[HSE06] N vacancy near the Si3N4/polar-Al0.25Ga0.75N interfaces, 5.8 Å into the Al0.25Ga0.75N from interface 2 (N-face (000-1) Al0.25Ga0.75N against Si3N4), site bonded to 2 Al + 2 Ga (remark: one site in one model; this method missed its lab check): isotropic 69Ga hyperfine parameter at the most spin-polarized atom in charge state +2 = 190.3 MHz
[HSE06] O vacancy near the amorphous HfO2/amorphous InGaZn4O7 interface, d = 2.0 Å from interface 2 into a-InGaZn4O7, first shell 1 Ga / 1 In / 2 Zn (remark: one site in one model; this method missed its lab check): isotropic 69Ga hyperfine parameter at the most spin-polarized atom in charge state +1 = 1775.9 MHz